Calculated properties

With DFT-PBEsol, we obtain for Sr3Al3SiGeNbO14 (P3, no. 143) (remark: doubtful) a conduction-band effective mass of 1.66 mₑ.
Calculations on Fr2Ag4Cu2Te3S (Cm) with DFT-PBEsol yield a conduction-band effective mass of 0.53 mₑ.
Calculations on Sr6SiGeN6 (R3) with DFT-PBEsol (remark: doubtful: the gap is so narrow that the bands may be inverted) yield a conduction-band effective mass of 1.31 mₑ.
Calculations on NaCu3ZrTeSeS2 (Cm) with mBJ yield a conduction-band effective mass of 1.26 mₑ.
With hybrid DFT (HSE06), we obtain for LiAg2VS3Se (Cm, no. 8) (remark: doubtful) a conduction-band effective mass of 2.61 mₑ.
With N12, we obtain for HfMoO4 (I41/amd, no. 141) a conduction-band effective mass of 0.95 mₑ.
With DFT (r2SCAN), we obtain for Cd3Zn3S2Te3Se (Pm) a conduction-band effective mass of 0.12 mₑ.
Calculations on Cs3RbBr4F4 (Amm2, no. 38) with DFT (r2SCAN) yield a conduction-band effective mass of 1.58 mₑ.